DFT results

Within DFT (PBE), Ir<sub>2</sub>Sb (Fd-3m) is found to have a net moment of 0.0 μB per atom.
MgRhGa (Pnma) was studied in r2SCAN meta-GGA, where its net moment equals 0.0 μB per atom.
V<sub>2</sub>Si<sub>2</sub>O<sub>9</sub> (P-3m1) was studied in r2SCAN meta-GGA, where its electronic permittivity by r2SCAN equals 2.79.
Hf2Mo3Re (R-3m) was studied in DFT (PBE), where its calculated band gap equals 0.0 eV.